{"formula": "monoclinic gallium(III) oxide", "case": "strontium atom occupying a gallium lattice site, charge +1, spin 1, on the Ga site with 6 O at a mean 2.00 Å, about Cs symmetry, nucleus: Ga with 4 O at 1.82 to 1.87 Å, 2.9 Å from the atom with the most spin, mean of 2 alike", "xc": "PBEsol on HSE06 geometries", "remark": "a lower, rearranged state exists; the isotropic part lacks core polarization", "Fermi contact term for ⁶⁹Ga [MHz]": -19.0, "⁶⁹Ga anisotropic hyperfine parameter b (A∥ = a + 2b) [MHz]": -0.32}
{"formula": "GaAs (gallium(III) arsenide)", "case": "zinc atom occupying a gallium lattice site neighboring a vacancy on the arsenic sublattice, charge -1, spin 1/2, about Cs symmetry, nucleus: Ga with 3 As at 2.51 to 2.64 Å and 1 Ga at 2.88 Å, 3.55 Å from the atom with the most spin, mean of 2 alike", "xc": "r²SCAN on HSE06 geometries", "remark": "this charge is never the stable one; the isotropic part lacks core polarization; in a test radical the isotropic part was over 25% off the all-electron value", "Fermi contact term for ⁶⁹Ga [MHz]": 248, "⁶⁹Ga anisotropic hyperfine parameter b (A∥ = a + 2b) [MHz]": 9.84}
{"formula": "GaN (gallium(III) nitride)", "case": "manganese atom occupying a gallium lattice site neighboring a tin atom occupying a gallium lattice site, charge +1, spin 2, about C1 symmetry, nucleus: Ga with 4 N at 1.92 to 1.96 Å, 3.26 Å from the atom with the most spin", "xc": "r²SCAN on HSE06 geometries", "remark": "the isotropic part lacks core polarization; in a test radical the isotropic part was over 25% off the all-electron value", "Fermi contact term for ⁶⁹Ga [MHz]": 21.5, "⁶⁹Ga anisotropic hyperfine parameter b (A∥ = a + 2b) [MHz]": 1.19}
{"formula": "zinc-blende InP", "sg": "F-43m", "case": "Ga on P's site, charge -1, spin 1/2, about C1 symmetry, nucleus: Ga with 4 In at 2.52 to 2.68 Å, part of the defect and with the most spin", "xc": "r²SCAN on HSE06 geometries", "remark": "the isotropic part lacks core polarization; in a test radical the isotropic part was over 25% off the all-electron value", "Fermi contact term for ⁶⁹Ga [MHz]": -85.5, "⁶⁹Ga anisotropic hyperfine parameter b (A∥ = a + 2b) [MHz]": 85.7}
{"formula": "GaP (gallium(III) phosphide)", "case": "gallium-on-phosphorus antisite, charge +1, spin 3/2, about Td symmetry, nucleus: Ga with 4 P at 2.35 to 2.37 Å, 5.97 Å from the atom with the most spin, mean of 12 alike", "xc": "hybrid DFT (HSE06)", "remark": "the ground state is unsure; the isotropic part lacks core polarization", "Fermi contact term for ⁶⁹Ga [MHz]": 11.4, "⁶⁹Ga anisotropic hyperfine parameter b (A∥ = a + 2b) [MHz]": 1.99}
{"formula": "4H-SiC", "sg": "P63mc", "case": "Ga on Si's site next to interstitial O, 4H polytype, charge 0, spin 1/2, on the quasi-cubic site of Si, about Cs symmetry, nucleus: Ga with 3 C at 1.94 to 1.96 Å and 1 O at 2.01 Å, part of the defect, 2.45 Å from the atom with the most spin", "xc": "r²SCAN on HSE06 geometries", "remark": "rough, as it's sensitive to the k-mesh; the isotropic part lacks core polarization; in a test radical the isotropic part was over 25% off the all-electron value", "Fermi contact term for ⁶⁹Ga [MHz]": -34.1, "⁶⁹Ga anisotropic hyperfine parameter b (A∥ = a + 2b) [MHz]": 4.87}